{"compound": "SrMnCl4", "space_group": "P2/m", "system": "spins parallel", "method": "HSE", "maximum spin magnetic moment on a single atom [Bohr magnetons]": 4.589}
{"compound": "Ag8Al", "space_group": "I4/mmm", "method": "r²SCAN", "remark": "doubtful", "average DOS within approximately ±0.2 eV of the Fermi level [states/eV per atom]": 0.294}
{"compound": "Pt9LiAg2", "space_group": "P-3m1", "system": "-0.8% (0001) biaxial strain", "method": "r²SCAN", "relative change in the (0001) interplanar spacing [%]": 0.760}
{"compound": "Fe2Ir4Au3", "space_group": "C2/m", "method": "LDA", "calculated energy gap [eV]": 0.00}
{"compound": "FeSi-type RuGe", "system": "uniaxial strain ∥ [001]: +1.5%, transverse dimensions constant", "method": "GGA-PBEsol", "E_strain [meV per atom]": 2.217, "applied uniaxial stress (σ > 0 for tension) [GPa]": 3.800}
{"compound": "Co3GeSi", "space_group": "Cmcm", "system": "spin-paired calculation", "method": "WC", "average DOS within approximately ±0.4 eV of the Fermi level [states/eV per atom]": 0.902}
{"compound": "B2 TiRu", "method": "HSEsol", "average DOS within approximately ±0.2 eV of the Fermi level [states/eV per atom]": 0.159, "mean Fermi speed [10⁵ m/s]": 9.109}
{"compound": "Ti4CoHg3", "space_group": "P4/mmm", "method": "PET-OMat-S (machine-learned potential)", "remark": "doubtful: it relaxed to a cell whose proportions differ from the given one's by over 8%", "ΔEf [eV/atom]": -0.09}
{"compound": "In3Al3S2Te4", "space_group": "Cm", "system": "with the lattice vectors of In3Ga3S2Te4", "method": "r2SCAN+D3(BJ)", "remark": "doubtful", "CBM effective mass [m0]": 0.43}
{"compound": "C10H6As4O4", "space_group": "Fmmm", "method": "r2SCAN+D3(BJ)-ATM", "volume [Å³ per atom]": 14.9}
{"compound": "MgAl2Nb6C3", "space_group": "Cm", "system": "Cm chemical order, 33% hetero-pairs", "method": "PET-MAD-S 1.6 (machine-learned potential)", "ΔEf [eV/atom]": -0.52}
{"compound": "Ca2Fe2N3", "space_group": "C2/m", "system": "-2.4% uniaxial strain along [010], other dimensions held", "method": "r²SCAN", "average DOS within approximately ±0.2 eV of the Fermi level [states/eV per atom]": 0.629, "E_strain [meV per atom]": 4.643, "applied uniaxial stress (σ > 0 for tension) [GPa]": -4.971}
{"compound": "LaMnNP", "space_group": "P4/nmm", "system": "magnetic ordering: ferromagnetic", "method": "GGA-PBEsol", "volume [Å³ per atom]": 14.5}
{"compound": "Ag3CuS2", "space_group": "I41/a", "system": "-1.6% biaxial strain in the (001) plane", "method": "SevenNet-0 (machine-learned potential)", "E_strain [meV per atom]": 1.114, "average in-plane normal stress (+ tensile, − compressive) [GPa]": -0.523}
{"compound": "Li2BaSnO4", "space_group": "I-42m", "method": "GGA-PBEsol", "ΔEf [eV/atom]": -2.12}
{"compound": "Fe5Pt3", "space_group": "I4/mmm", "method": "SCAN+rVV10", "remark": "doubtful: it includes the strain energy of another functional's geometry", "ΔEf [eV/atom]": -0.34}